Simulation summary

compound, space group, system, functional, work function φ [eV]
(110)-oriented AuMgSb surface, "F4̄3m, No. 216", 6.8 Å slab, v2-sregTM, 4.36